Simulation summary

At the HSE06 hybrid DFT level, H interstitial near the o-Hf₀.₅Zr₀.₅O₂(100)/a-Al₂O₃ interface (0.9 Å into the orthorhombic Hf0.5Zr0.5O2 from interface 2, bonded to 1 O at charge +1, bonded to 1 Al + 1 Hf + 1 Zr at charge -1) (remark: one site in one model; the H stays a proton, with its electrons on the stack's own atoms; this method missed its lab check) shows an A_iso(91Zr) of the atom with the highest spin population, q = 0 of 20.3 MHz. At the HSE06 hybrid DFT level, an O vacancy with added F near the interface of orthorhombic Hf₀.₅Zr₀.₅O₂(100) on amorphous SiO₂ (5.9 Å beyond interface 1, inside orthorhombic Hf₀.₅Zr₀.₅O₂) (remark: one site in one model; this method missed its lab check) shows an A_iso(91Zr) of the atom with the highest spin population, q = 0 of 41.9 MHz.